Calculated properties

compound; case; functional; remark; result
hydroxylated monoclinic HfO2(-111), with 2.3 terminal OH and 2.3 bridging OH per nm²; "reaction C4H9S* → C4H8 + S* + H* at a full inhibitor layer of butanethiol (bound by BuSH + OH* → C4H9S* + H2O; 3.8 per nm²), 1.31 nm² cell"; r2SCAN+rVV10; -; "Bader charge of the reacting O atom at the transition state -1.27 e; Bader charge of the reacting S atom at the transition state -1.05 e; Bader charge of the reacting H atom at the transition state 0.48 e"
clean Ru(0001); "reaction [C4H9S]* + Ru(acac)3 → acac* + [C4H9S]Ru(acac)2 (Ru(acac)3 = tris(acetylacetonato)ruthenium) at a full inhibitor layer of butanethiol (bound by BuSH → C4H9S* + ½ H2; 5.7 per nm²), 1.57 nm² periodic slab, gas held at 10 Pa"; transition-state theory on rev-vdW-DF2//r2SCAN+rVV10; "not checked against measurements; a surface atom is drawn up, over an unknown barrier; an inhibitor lifts off the surface, over an unknown barrier; from a constrained structure, not a true saddle; includes a rearrangement of the surface; its electronic state is in doubt; the top may be a constrained point on the way into the layer; with estimated vibrations"; log10 of the rate constant of the reaction from the adsorbed state in s⁻¹ (250 °C) -61.7
bare W(110); "reaction HfI4 → HfI3* + I* at a full inhibitor layer of aniline (bound by aniline → C6H6N* + ½ H2; 2.7 per nm²), less one molecule per cell,, 1.48 nm² cell, gas at 10 Pa"; transition-state theory on optB88-vdW//r2SCAN+rVV10; "not checked against measurements; with estimated vibrations"; "Arrhenius activation energy of the reaction from the adsorbed state (250 °C) 0.71 eV; log10 of the rate constant of the reaction from the adsorbed state in s⁻¹ (250 °C) 6.3; log10 of the reaction probability per collision (250 °C) 0.0"
clean (100) surface of TiN; "reaction C2H5S2* → C2H4 + HS* + S* at a full inhibitor layer of 1,2-ethanedithiol (bound by ethanedithiol → C2H5S2* + ½ H2; 3.4 per nm²), A = 1.78 nm² per cell"; transition-state theory on optB88-vdW//r2SCAN+rVV10; "r2SCAN+rVV10 missed its lab check on layers' densities and losses; a structure isn't fully relaxed; faster ways of decomposing weren't searched; other bonds change too; the product can fall back, so it assumes a further step that takes 1 s; the products may lie far above their lowest places; the reference surface relaxed to a lower form; with estimated vibrations"; "log10 of the net rate per site in s⁻¹, ignoring competing reactions (150 °C) -3.3; log10 of the net rate per site in s⁻¹, ignoring competing reactions (250 °C) -1.5; log10 of the net rate per site in s⁻¹, ignoring competing reactions (350 °C) -1.1; log10 of the net rate per site in s⁻¹, ignoring competing reactions (450 °C) -0.8"
clean Cu(111); "reaction [C2H3O2]* + HfCp(OMe)3 → OMe* + [C2H3O2]Hf(C5H5)(OMe)2* (HfCp(OMe)3 = (cyclopentadienyl)trimethoxohafnium) at a full inhibitor layer of acetic acid (bound by AcOH → C2H3O2* + ½ H2; 6.7 per nm²), A = 1.48 nm² per cell"; r2SCAN+rVV10; "not checked against measurements; a higher saddle may lie on the way; a surface atom is drawn up, over an unknown barrier; from a constrained structure, not a true saddle"; "transition-state energy (relative to the separated reactants) 1.89 eV; activation barrier (from the adsorbed state) 2.40 eV"
non-crystalline Si₃N₄ with areal densities of 4.3 F and 4.3 NH per square nanometre; tetrakis(ethylmethylamido)hafnium adsorbed, A = 1.16 nm² per cell; optB88-vdW//r2SCAN+rVV10; "not checked against measurements; crowded by its periodic images; one patch of a glass that a learned potential made; the slab has a lower form"; molecular adsorption energy (negative if bound) -1.53 eV
AlN(0001), with NH2 on three in four of the top Al atoms and NH3 on the rest, carrying the product of Ru(chd)(CO)3 → Ru(chd)(CO)2* + CO; reaction Ru(chd)(CO)2* + H2 → RuH(CO)2(chd·H)*, A = 1.00 nm² per cell; r2SCAN+rVV10; "not checked against measurements; the polar slab has an unscreened field; the surface rearranged as it relaxed"; "activation barrier (from the adsorbed state) 0.47 eV; transition-state energy (relative to the separated reactants) 0.09 eV; reaction energy (from the separated reactants to the adsorbed products) -0.76 eV"
clean Ir(111); "reaction HfCl4 → HfCl3* + Cl* at a full inhibitor layer of (dimethylamino)trimethylsilane (bound by SiMe3(NMe2) → SiC5H14N* + ½ H2; 1.9 per nm²), less one molecule per cell,, A = 1.59 nm² per cell"; rev-vdW-DF2//r2SCAN+rVV10; not checked against measurements; "transition-state energy (relative to the separated reactants) -1.70 eV; activation barrier (from the adsorbed state) 0.40 eV; shift of the transition-state energy by the inhibitor (inhibited less uninhibited surface, each at its best site) -0.39 eV; reaction energy (from the separated reactants to the adsorbed products) -1.83 eV"
amorphous SiO2 with 4.1 OH per nm²; "reaction O-H* + GaCl3 → O-GaCl2* + HCl at a full inhibitor layer of (dimethylamino)trimethylsilane (bound by SiMe3(NMe2) + H* → SiC3H9* + C2H7N; 2.8 per nm²), less one molecule per cell,, 1.45 nm² cell, gas at 10 Pa"; transition-state theory on HSE06-D3(BJ)//r2SCAN+rVV10; "not checked against measurements; one patch of a glass that a learned potential made; the slab has a lower form; with estimated vibrations"; "Arrhenius activation energy of the reaction from the adsorbed state (250 °C) 0.93 eV; log10 of the rate constant of the reaction from the adsorbed state in s⁻¹ (250 °C) 4.2; log10 of the reverse rate constant in s⁻¹ (250 °C) 8.9; Arrhenius activation energy of desorption of the gaseous product (250 °C) 0.39 eV; log10 of the rate constant of desorption of the gaseous product in s⁻¹ (250 °C) 11.8; log10 of the reaction probability per collision (250 °C) -2.8"
Si(110) slab with one H adsorbed on each Si atom of the top layer; reaction MoCl5 → MoCl4* + Cl* (opening one of the surface's Si-Si bonds), A = 1.25 nm² per cell; optB88-vdW//r2SCAN+rVV10; "not checked against measurements; other bonds change too"; reaction energy (from the separated reactants to the adsorbed products) -0.03 eV
O-MoOCl₃* product of O-H* + MoOCl₄ → O-MoOCl₃* + HCl on hydroxylated monoclinic ZrO₂(1̄11) with 4.5 bridging OH/nm²; reaction MoOCl3* + H2 → MoHOCl2* + HCl, A = 1.33 nm² per cell; optB88-vdW//r2SCAN+rVV10; not checked against measurements; "activation barrier (from the adsorbed state) 1.38 eV; transition-state energy (relative to the separated reactants) 1.21 eV; reaction energy (from the separated reactants to the adsorbed products) 1.11 eV; reaction energy (from the separated reactants to the separated products) 1.25 eV; desorption energy of the gaseous product 0.14 eV"
bare NiAl(110) versus methylated amorphous SiO2 (a model of SiOCH), with 2.8 Si-CH3 and 1.4 OH per nm²; initial uptake of tricarbonyl(2,3-dimethylbutadiene)ruthenium with no inhibitor, P_prec = 10 Pa; transition-state theory on optB88-vdW//r2SCAN+rVV10 (no better than guessing on published processes); "r2SCAN+rVV10 missed its lab check on sticking probabilities; first steps on ideal surfaces, not a film's selectivity; one patch of a glass that a learned potential made; the limits are for a further step that takes 1 s or no time; the slab may have a lower form; this approach missed its lab check on selectivity; uptake on NiAl(110) may be too high; uptake on SiOCH may be too low"; "lower limit of log10 of the uptake rate on NiAl(110) over that on SiOCH (250 °C) 7.6; lower limit of log10 of the uptake rate on NiAl(110) over that on SiOCH (350 °C) 4.1; upper limit of log10 of the uptake rate on NiAl(110) over that on SiOCH (250 °C) 11.5; upper limit of log10 of the uptake rate on NiAl(110) over that on SiOCH (350 °C) 11.7"